O6ScTaZr [#102], (100) facet, 4.8 Å thick film
functional: r2SCAN+D3(BJ)
E_surf: 1.42 J/m2

Ba8Ga2Zn [#12], (110) facet, 16.4 Å thick film
functional: HSEsol
remark: doubtful: it includes the strain energy of another functional's geometry
E_surf: 0.46 J/m2

Ca2IrLa [#62], (010) facet, 9.6 Å thick film
functional: HSE06
remark: doubtful: it includes the strain energy of another functional's geometry
E_surf: 0.53 J/m2

Cd4Se5Sn [#139], (100) facet, 4.0 Å thick film
functional: r2SCAN
E_surf: 0.31 J/m2

Cu2LuSi2 [#139], (100) facet, 5.8 Å thick film
functional: HSEsol+SOC
remark: doubtful: it includes the strain energy of another functional's geometry
E_surf: 1.95 J/m2

GaRuSr [#129], (101) facet, 11.3 Å thick film
functional: optB88-vdW
remark: doubtful: it includes the strain energy of another functional's geometry
E_surf: 1.08 J/m2

Bi2MgZr6 [#189], (10-10) facet, 13.5 Å thick film
functional: SevenNet-0 (machine-learned potential)
E_surf: 1.01 J/m2

Nb2WMo [P4/mmm], (110) surface, 6.8 Å film
functional: PET-OMat-S (machine-learned potential)
E_surf: 2.65 J/m2

Ir2NbSb2Y [#31], (010) facet, 9.0 Å thick film
functional: PBEsol
E_surf: 1.44 J/m2

double perovskite Ba2HoO6Ta, (110) facet, 5.9 Å thick film
functional: r2SCAN
E_surf: 1.38 J/m2

BNi6Sc2 [#225], (111) facet, 4.3 Å thick film
functional: HSE06
remark: doubtful: it includes the strain energy of another functional's geometry
E_surf: 1.79 J/m2

AlAs4B3 [#160], (11-20) facet, 5.2 Å thick film
functional: r2SCAN+SOC
remark: doubtful: it includes the strain energy of another functional's geometry
E_surf: 1.06 J/m2